PBEsol on HSE06 geometries run on c-Si, gold interstitial defect (Au_{i}), charge 0, spin 1/2, about Td symmetry, nucleus: Si with 4 Si at 2.36 Å, 7.08 Å from the atom with the most spin, mean of 4 alike (remark: this charge is never the stable one; probably depends on the cell's size; rough, as it's sensitive to the k-mesh; the isotropic part lacks core polarization) finished: isotropic ²⁹Si hyperfine parameter A_iso = -4.94 MHz, anisotropic ²⁹Si hyperfine constant b (A∥ = a + 2b) = -0.03 MHz
r2SCAN on HSE06 geometries run on beta-Si3N4, tin substitutional on silicon (SnSi), charge -1, spin 1/2, about Cs symmetry, nucleus: Si with 4 N at 1.68 to 1.76 Å, 3.07 Å from the atom with the most spin, mean of 2 alike (remark: this charge is never the stable one; the isotropic part lacks core polarization) finished: isotropic ²⁹Si hyperfine parameter A_iso = 7.09 MHz, anisotropic ²⁹Si hyperfine constant b (A∥ = a + 2b) = -0.48 MHz
r2SCAN on HSE06 geometries run on 4H-SiC, titanium interstitial defect (Ti_{i}), 4H polytype, charge +1, spin 3/2, about C3v symmetry, nucleus: Si with 4 C at 1.88 to 1.89 Å, 3.68 Å from the atom with the most spin, mean of 3 alike (remark: the isotropic part lacks core polarization) finished: isotropic ²⁹Si hyperfine parameter A_iso = -4.45 MHz, anisotropic ²⁹Si hyperfine constant b (A∥ = a + 2b) = -0.41 MHz
DD-PBE0 on HSE06 geometries run on alpha-quartz SiO2, germanium–carbon complex (GeSi–CSi), charge +1, spin 1/2, about C1 symmetry, nucleus: Si with 4 O at 1.61 to 1.62 Å, 3.49 Å from the atom with the most spin (remark: the isotropic part lacks core polarization) finished: isotropic ²⁹Si hyperfine parameter A_iso = 1.66 MHz, anisotropic ²⁹Si hyperfine constant b (A∥ = a + 2b) = -0.42 MHz